{"formula": "fluorite-type nickel disilicide", "case": "(001) biaxial strain, ε = -1%", "measured": "unstrained NiSi2 (cubic, Fm-3m): density = 4.83 g/cm³ (298 K)", "xc": "r2SCAN", "density [g/cc]": 4.922, "average nearest-neighbour interatomic distance [Å]": 2.326, "shortest Ni–X distance (X in the first shell) [Å]": 2.326, "first-shell Ni bond distance (max.) [Å]": 2.326, "(001) out-of-plane strain [%]": 1.357}
{"formula": "Na3ScP2O8", "sg": "C2/m, monoclinic", "xc": "SevenNet-0+D3(BJ) (machine-learned potential)", "G_Hill [GPa]": 40.06, "VRH-averaged elastic modulus E [GPa]": 102.0, "Poisson's ratio νH in the Hill approximation": 0.273, "aggregate compressional wave velocity VP [km/s]": 6.471, "speed of sound (shear waves, polycrystal) [km/s]": 3.619, "Debye temperature from elastic constants [K]": 527.0}